Q: What does PET-MAD-S 1.6 (machine-learned potential) give for CoNiSi2 [Pmn21] (+1% biaxial strain in the (001) plane)?
A: The atomic volume is 11.8 Å^3/atom.

Q: What does revTPSS give for Sc3InBN5 [R3m]?
A: The average electron effective mass is 0.47 m₀.

Q: What does DFT-PBEsol give for Mg₄TiSiO₈ [P3m1]?
A: The direction-averaged hole mass mh (harmonic mean) is 2.875 m₀.

Task: estimate the SevenNet-0 (machine-learned potential) result for Au₃Cu₅Sb₈ [P3̄m1].
Answer: lowest Γ-point phonon frequency excluding acoustic modes (imaginary reported as negative) 16.56 cm^-1